DFT results

Fe (Im3̄m), (100) cleavage through a layer of substitutional Sb on Fe sites, 3.22 Sb per nm² or 1 per 4 primitive cells of the plane, neutral cell, cut between atomic planes 1.39 Å apart / GGA-PBEsol / largest atomic magnetic moment (at a rigid opening of 0.25 Å): 2.52 μB / largest atomic magnetic moment (at a rigid opening of 0.45 Å): 2.60 μB / largest atomic magnetic moment (at a rigid opening of 0.59 Å): 2.63 μB / largest atomic magnetic moment (at a rigid opening of 0.65 Å): 2.64 μB / largest atomic magnetic moment (at a rigid opening of 0.9 Å): 2.69 μB / largest atomic magnetic moment (at a rigid opening of 1.4 Å): 2.83 μB
TiAl (P4/mmm), unsupported nanowire of diameter 1.28 nm with its axis along [100], made, indices of the four-atom cell, 32 atoms per repeat, as Al16Ti16 / PBEsol on rescaled r²SCAN geometries / largest atomic magnetic moment: 0.98 μB / lowest atomic magnetic moment (negative if opposed to the largest): -0.75 μB / net sum of the atomic magnetic moments (per 32-atom cell): 0.24 μB
Al₃Zr (I4/mmm), unsupported nanowire of diameter 0.56 nm with its axis along [110], made, D023 structure, 8 atoms per repeat, as Al6Zr2 / r²SCAN (remark: partly reconstructed from the ideal cut; magnetic here, unlike the bulk, perhaps spuriously) / largest atomic magnetic moment: 0.37 μB / lowest atomic magnetic moment (negative if opposed to the largest): -0.01 μB / net sum of the atomic magnetic moments (per 8-atom cell): 0.76 μB
Ni (Fm-3m), free-standing 0.2 nm thick (111) film, 1 atomic layer / RPBE on rescaled PBEsol geometries / largest atomic magnetic moment: 0.86 μB / net sum of the atomic magnetic moments (per 1-atom cell): 0.86 μB
Ti (P63/mmc), free-standing 0.79 nm diameter [0001] nanowire, 13 atoms per repeat / PBEsol on rescaled r²SCAN geometries (remark: partly reconstructed from the ideal cut; a lower magnetic state may have been missed) / largest atomic magnetic moment: 0.97 μB / lowest atomic magnetic moment (negative if opposed to the largest): -0.62 μB / net sum of the atomic magnetic moments (per 13-atom cell): 0.95 μB
Ta₂N (P3̄m1), unsupported nanowire of diameter 0.79 nm with its axis along [0001], made, 18 atoms per repeat, as Ta12N6 / PBEsol on rescaled r²SCAN geometries / largest atomic magnetic moment: 0.12 μB / lowest atomic magnetic moment (negative if opposed to the largest): -0.03 μB / net sum of the atomic magnetic moments (per 18-atom cell): 0.57 μB
Ta₂Si (I4/mcm), substrate-free layer, 0.29 nm thick, parallel to the (110) plane, 3 atomic layers, both faces Ta-terminated and cut 0.75 Å above the next Si layer / PBEsol on rescaled r²SCAN geometries (remark: the relaxation wasn't fully converged; functionals differ widely on its moments) / largest atomic magnetic moment: 0.00 μB
TaN (P6̄2m), cleavage along the (112̄0) plane, ε-phase structure, cut between atomic planes 1.58 Å apart, with N outermost on one side and Ta on the other / r²SCAN (remark: r2SCAN probably overstates the clean faces' magnetism) / largest atomic magnetic moment (at a rigid opening of 1.05 Å): 0.15 μB / largest atomic magnetic moment (at a rigid opening of 1.4 Å): 0.37 μB / largest atomic magnetic moment (at a rigid opening of 1.9 Å): 0.52 μB / largest atomic magnetic moment (at a rigid opening of 2.6 Å): 0.50 μB / largest atomic magnetic moment (at a rigid opening of 3.6 Å): 0.49 μB / largest atomic magnetic moment (rigidly separated, far apart): 0.45 μB
Mo (Im3̄m), (100) cleavage through a layer of substitutional Au on Mo sites, 2.52 Au per nm² or 1 per 4 primitive cells of the plane, neutral cell, cut between atomic planes 1.58 Å apart / r²SCAN (remark: r2SCAN probably overstates the clean faces' magnetism) / largest atomic magnetic moment (at a rigid opening of 2.2 Å): 0.90 μB / largest atomic magnetic moment (rigidly separated, far apart): 1.05 μB
Cu (Fm3̄m), substrate-free layer, 1.24 nm thick, parallel to the (111) plane, 6 atomic layers, with 9 Cl atoms/nm² adsorbed in an ordered layer on the top face / r²SCAN / largest atomic magnetic moment: 0.00 μB
Al₃Ir (P6₃/mmc), substrate-free layer, 1.93 nm thick, parallel to the (0001) plane, 15 atomic layers, both faces Al-terminated and cut 1.32 Å above the next Al/Ir layer / r²SCAN (remark: magnetic here, unlike the bulk, perhaps spuriously) / largest atomic magnetic moment: 0.12 μB / lowest atomic magnetic moment (negative if opposed to the largest): 0.00 μB / net sum of the atomic magnetic moments (per 20-atom cell): 0.52 μB